Computed values

| Compound | Symmetry | Method | Result |
|---|---|---|---|
| HfTiNi4 | F-43m, #216 | DFT (PBEsol) | near-Fermi-level density of states (DOS, window half-width ≈ 0.4 eV) 1.128 states/eV per atom |
| ScCo4Sn2Ge4 | I-42m, #121 | HSEsol | near-Fermi-level density of states (DOS, window half-width ≈ 0.4 eV) 0.338 states/eV per atom |
| Ni2ZnSn4 | C2/m, #12 | r2SCAN+rVV10 | near-Fermi-level density of states (DOS, window half-width ≈ 0.4 eV) 0.348 states/eV per atom |
| Rh3Co2Ru2Ti | Pmm2, #25 | DFT (PBEsol) | near-Fermi-level density of states (DOS, window half-width ≈ 0.4 eV) 1.135 states/eV per atom; degree of spin polarisation around E_F -4.99 %; highest spin moment of any atom 1.514 μB; ΔH_mix relative to Rh3Co4Ti (Pmm2) and Rh3Ru4Ti (Pmm2) 36.45 meV per atom |